Within harmonic transition-state theory on optB88-vdW//rev-vdW-DF2, the reaction Al(CH3)3* → Al(CH3)2* + CH3* on Al-terminated RuAl(100) precovered with 3.1 (Cp) per nm² (surface cell area 1.61 nm²) (remark: the same calculation in rev-vdW-DF2 missed its lab check on clean surfaces' barriers; the barrier may be far too high, as the path may not begin at the reactant's lowest pose) is found to have a log10 of the forward rate constant in s⁻¹ (200 °C) of -7.9, a log10 of the forward rate constant in s⁻¹ (300 °C) of -4.8, a log10 of the forward rate constant in s⁻¹ (400 °C) of -2.6 and a log10 of the reaction probability per collision from the gas (300 °C, if the layer doesn't block it) of -15.4.
Magnesium on the silicon site complexed with scandium on the silicon site in 4H-SiC (4H polytype, charge 0, spin 3/2, on the hexagonal site of Si and the quasi-cubic site of Si, about Cs symmetry, nucleus: Si with 4 C at 1.82 to 1.89 Å, 1.82 Å from the atom with the most spin, mean of 2 alike) was studied in DD-PBE0 on HSE06 geometries (remark: the ground state is unsure; the isotropic part lacks core polarization), where its isotropic ²⁹Si hyperfine coupling a equals 8.78 MHz and its axial ²⁹Si hyperfine coupling b (A∥ = a + 2b) equals 0.18 MHz.
Within rev-vdW-DF2, the reaction SiH2Cl2* → SiH2Cl* + Cl* on Si-terminated Mo3Si(110) precovered with 7.4 Br per nm² (1.35 nm² cell) (remark: this method missed its lab check on clean surfaces' barriers) is found to have an activation barrier from the adsorbed reactant of 2.22 eV, a reverse activation barrier from the separately adsorbed products of 0.96 eV and an energy of the transition state relative to the gas-phase reactant of 1.92 eV.
Within r²SCAN-D4//ωB97X-D3(BJ), the entrance-channel complex of the gas-phase W(NH₂)₃Br₂ + NH₃ → W(NH₂)₄Br + HBr protolysis (doublet state) (remark: not checked against measurements; strong spin-orbit coupling is left out) is found to have an enthalpy at 298 K relative to the separated reactants of -62.0 kJ/mol.